{"formula": "Rb2CaMnI6", "sg": "R-3", "xc": "hybrid DFT (HSE06)", "sizes of the largest moments within atomic spheres (Mn) [μB]": 4.63}
{"formula": "Cs3Cu2Cl7", "sg": "Ccce", "xc": "hybrid DFT (HSE06)", "sizes of the largest moments within atomic spheres (Cu) [μB]": 0.64}
{"formula": "CaV3O7", "sg": "Pnma", "xc": "hybrid DFT (HSE06)", "sizes of the largest moments within atomic spheres (V) [μB]": 0.71}
{"formula": "BaVF5", "sg": "P212121", "xc": "hybrid DFT (HSE06)", "sizes of the largest moments within atomic spheres (V) [μB]": 1.51}
{"formula": "TiV3O8", "sg": "P1", "xc": "hybrid DFT (HSE06)", "sizes of the largest moments within atomic spheres (V) [μB]": 0.77}
{"formula": "Cs3RbRe2O8", "sg": "C2/m", "xc": "hybrid DFT (HSE06)", "sizes of the largest moments within atomic spheres (Re) [μB]": 0.30}
{"formula": "(NH4)3KCu2Cl8·4H2O", "sg": "P-4", "xc": "hybrid DFT (HSE06)", "sizes of the largest moments within atomic spheres (Cu) [μB]": 0.74}
{"formula": "RbCe2O4", "sg": "Cmcm", "xc": "hybrid DFT (HSE06)", "sizes of the largest moments within atomic spheres (Ce) [μB]": 0.46}
{"formula": "NaYbNiWO6", "sg": "P21", "xc": "hybrid DFT (HSE06)", "sizes of the largest moments within atomic spheres (Ni) [μB]": 1.72, "sizes of the largest moments within atomic spheres (Yb) [μB]": 0.99}
{"formula": "Ca6Rh5O15", "sg": "R32", "xc": "hybrid DFT (HSE06)", "sizes of the largest moments within atomic spheres (Rh) [μB]": 0.59, "sizes of the largest moments within atomic spheres (O) [μB]": 0.11}
{"formula": "Na3ScF7", "sg": "Cm", "xc": "hybrid DFT (HSE06)", "sizes of the largest moments within atomic spheres (F) [μB]": 0.26}
{"formula": "Ba2CrNbO6", "sg": "P63/mmc", "xc": "hybrid DFT (HSE06)", "sizes of the largest moments within atomic spheres (Cr) [μB]": 2.38}
{"formula": "Fe2I5Br", "sg": "P1", "xc": "hybrid DFT (HSE06)", "sizes of the largest moments within atomic spheres (Fe) [μB]": 3.82, "sizes of the largest moments within atomic spheres (I) [μB]": 0.16, "sizes of the largest moments within atomic spheres (Br) [μB]": 0.16}
{"formula": "CuAlF5", "sg": "Immm", "xc": "hybrid DFT (HSE06)", "sizes of the largest moments within atomic spheres (Cu) [μB]": 0.84}
{"formula": "SrLa3Co2Ti2O12", "sg": "C222", "xc": "hybrid DFT (HSE06)", "sizes of the largest moments within atomic spheres (Co) [μB]": 2.88, "sizes of the largest moments within atomic spheres (O) [μB]": 0.10}
{"formula": "LiGdUF8", "sg": "I-4", "xc": "hybrid DFT (HSE06)", "sizes of the largest moments within atomic spheres (Gd) [μB]": 6.86, "sizes of the largest moments within atomic spheres (U) [μB]": 1.70}
{"formula": "C10H15CuN3O4", "sg": "P-1", "xc": "hybrid DFT (HSE06)", "sizes of the largest moments within atomic spheres (Cu) [μB]": 0.75}
{"formula": "CaTiMo(PO4)3", "sg": "R3c", "xc": "hybrid DFT (HSE06)", "sizes of the largest moments within atomic spheres (Mo) [μB]": 1.64}
{"formula": "Na2VCl5", "sg": "C2/m", "xc": "hybrid DFT (HSE06)", "sizes of the largest moments within atomic spheres (V) [μB]": 1.75}
{"formula": "Sr3MgMn2O7", "sg": "Pmm2", "xc": "hybrid DFT (HSE06)", "sizes of the largest moments within atomic spheres (Mn) [μB]": 3.79}
{"formula": "Na2MnSnI6", "sg": "R3", "xc": "hybrid DFT (HSE06)", "sizes of the largest moments within atomic spheres (Mn) [μB]": 4.62}
{"formula": "KUVCl6", "sg": "P-31c", "xc": "hybrid DFT (HSE06)", "sizes of the largest moments within atomic spheres (U) [μB]": 2.72, "sizes of the largest moments within atomic spheres (V) [μB]": 2.51}
{"formula": "RbV2Br6", "sg": "C2/m", "xc": "hybrid DFT (HSE06)", "sizes of the largest moments within atomic spheres (V) [μB]": 2.53}
{"formula": "Ba2CuSnS5", "sg": "Cmc21", "xc": "hybrid DFT (HSE06)", "sizes of the largest moments within atomic spheres (Cu) [μB]": 0.36, "sizes of the largest moments within atomic spheres (S) [μB]": 0.22}
{"formula": "thortveitite-type Cu2As2O7", "xc": "hybrid DFT (HSE06)", "sizes of the largest moments within atomic spheres (Cu) [μB]": 0.78}
{"formula": "NaBaMoF6", "sg": "P312", "xc": "hybrid DFT (HSE06)", "sizes of the largest moments within atomic spheres (Mo) [μB]": 1.76}
{"formula": "CsMn2V2O7Cl", "sg": "Pma2", "xc": "hybrid DFT (HSE06)", "sizes of the largest moments within atomic spheres (Mn) [μB]": 4.16}
{"formula": "CsPbNiF6", "sg": "P312", "xc": "hybrid DFT (HSE06)", "sizes of the largest moments within atomic spheres (Ni) [μB]": 1.79, "sizes of the largest moments within atomic spheres (Pb) [μB]": 0.19, "sizes of the largest moments within atomic spheres (F) [μB]": 0.13}
{"formula": "Bi2Cu5B4O14", "sg": "P-1", "xc": "hybrid DFT (HSE06)", "sizes of the largest moments within atomic spheres (Cu) [μB]": 0.76, "sizes of the largest moments within atomic spheres (O) [μB]": 0.14}
{"formula": "Ce3Pm2HoN6", "sg": "C2/m", "xc": "hybrid DFT (HSE06)", "remark": "4f moments left out", "sizes of the largest moments within atomic spheres (Ce) [μB]": 0.80}
{"formula": "BaCo3(CO3)4", "sg": "R3", "xc": "hybrid DFT (HSE06)", "sizes of the largest moments within atomic spheres (Co) [μB]": 2.64}
{"formula": "Er2Cu(SO4)2(TeO3)2", "sg": "P-1", "xc": "hybrid DFT (HSE06)", "remark": "4f moments left out", "sizes of the largest moments within atomic spheres (Cu) [μB]": 0.76}